Simulation summary

H_i near the a-ZrO$_2$/a-SiO$_2$ interface, on the a-SiO$_2$ side, 0.8 Å from interface 1, bonds: 1 O at charge +1, 1 Zr at charge -1; HSE06 hybrid DFT (remark: one site in one model; a metastable level; includes a wider rearrangement of the stack; the H stays a proton, with its electrons on the stack's own atoms; not converged with the cell's size; this method missed its lab check; includes rebonding); vertical charge transition level above the VBM of amorphous ZrO$_2$ (charge -1 → 0) 0.11 eV; lattice relaxation energy following the vertical -1 → 0 transition 2.54 eV; configuration-coordinate difference ΔQ between the 0 and -1 charge states 25.5 amu^½ Å
O-vacancy defect near the interface of an amorphous ZrO$_2$ film on amorphous Al$_2$O$_3$, interface 2, depth 1.1 Å into a-Al$_2$O$_3$, CN(Al) = 2, CN(Zr) = 1; HSE06 hybrid DFT (remark: one site in one model; a metastable level; a lower structure may be missing; this method missed its lab check; includes rebonding); vertical charge transition level above the VBM of amorphous ZrO$_2$ (charge +1 → +2) 1.92 eV; lattice relaxation energy following the vertical +1 → +2 transition 2.28 eV; configuration-coordinate difference ΔQ between the +2 and +1 charge states 6.2 amu^½ Å